DFT results

Task: estimate the r2SCAN+rVV10 result for Cu(111) on an Ag3PS4(100) substrate.
Answer: shortest distance across 2.24 Å and interface dipole -0.0874 eV

Task: estimate the r2SCAN+rVV10 result for MoP(0001) on a CdSnP2(110) substrate, coincidence cell 2.
Answer: shortest distance across 2.39 Å and interface dipole -0.401 eV

Q: What does r2SCAN+rVV10 give for Pm-3n Nb3Ge(111) on Fm-3m ZrO2(111)?
A: The shortest distance across is 2.09 Å and the interface dipole is -0.141 eV.

Task: estimate the r2SCAN+rVV10 result for Fm-3m Ag(111) on Fm-3m Mg2Ge(111).
Answer: shortest distance across 2.61 Å and interface dipole 1.44 eV

Q: What does r2SCAN+rVV10 give for Fm-3m Rh(111) on P3121 AlPO4(0001)?
A: The shortest distance across is 2.08 Å and the interface dipole is -0.534 eV.

Task: estimate the r2SCAN+rVV10 result for SiTe2(0001) on a SiC(110) [F-43m] substrate.
Answer: shortest distance across 2.16 Å and interface dipole -0.325 eV

Task: estimate the r2SCAN+rVV10 result for Pm-3m NbRh3(110) on P21/m ZrSe3(001).
Answer: shortest distance across 2.47 Å and interface dipole -0.447 eV

Q: What does r2SCAN+rVV10 give for Zn(0001) on a BaZrN2(001) substrate?
A: The shortest distance across is 1.98 Å and the interface dipole is 2.32 eV.

Task: estimate the r2SCAN+rVV10 result for trigonal GeO2(01-11) on a cubic C(110) substrate, coincidence cell 2.
Answer: shortest distance across 1.41 Å

Task: estimate the r2SCAN+rVV10 result for Pd(111) on a hexagonal CuI(0001)A substrate, coincidence cell 3.
Answer: shortest distance across 2.48 Å and interface dipole 0.727 eV

Q: What does r2SCAN+rVV10 give for Cmcm NbB(111) on R-3m Bi2Se3(0001)?
A: The shortest distance across is 2.01 Å and the interface dipole is -0.972 eV.

Q: What does r2SCAN+rVV10 give for InTe(100) on a Sr3Ti2O7(001) substrate?
A: The shortest distance across is 2.09 Å and the interface dipole is 1.74 eV.